First-principles data

elementary step C2H5* + * → CH3CH* + H* on Mo(321) / harmonic transition-state theory on RPBE//rev-vdW-DF2 / log10 k_fwd (s⁻¹) at 200 °C 2.8 / log10 k_fwd (s⁻¹) at 300 °C 4.5 / log10 k_fwd (s⁻¹) at 400 °C 5.7 / log10 kb (s⁻¹ per site, unit coverages) at 300 °C 4.5
Cd-doped monoclinic HfO2 (P21/c) with Cd on 9.38% of cation sites and charge-compensating vacancies on 4.69% of O sites, fully relaxed, single Hf29Cd3O61 SQS / hybrid DFT (HSE06) (remark: not checked against measurements) / calculated energy band gap (counting any defect levels) 4.74 eV